Crystal  Symmetry  System  Theory  Remark  Surface energy [J/m2]  experimental value
TiO2  Pnma  (010) surface, 7.5 Å film  SevenNet-l3i5 (machine-learned potential)  -  0.36  TiO2 (rutile, P42/mnm): mean surface energy 2.2 J/m² (anhydrous surface)
trigonal AlN2Sc  P3m1  (11-20) facet, 5.0-Å-thick slab  LDA  doubtful: it includes the strain energy of another functional's geometry  1.86  -
1T-rhodium ditelluride  P-3m1  (10-10) facet, 10.2-Å-thick slab  PBE  doubtful: it includes the strain energy of another functional's geometry  0.66  -
β-Ge3N4  P63/m  (0001) surface, 4.7 Å film  LDA  doubtful: it includes the strain energy of another functional's geometry  2.35  -
rhombohedral Hg2Mg2S3Se  R3m  (11-20) facet, 8.4-Å-thick slab  PBE  -  0.31  -
rhombohedral zinc germanium diarsenide (ZnGeAs2)  R3m  (11-20) facet, 8.0-Å-thick slab  r²SCAN  doubtful: it includes the strain energy of another functional's geometry  0.58  -
rhombohedral HfSn  R-3m  (11-20) facet, 9.6-Å-thick slab  PBEsol  -  1.28  -
rhombohedral CoMn  R-3m  (10-10) facet, 4.2-Å-thick slab  MEAM (force field)  -  1.75  -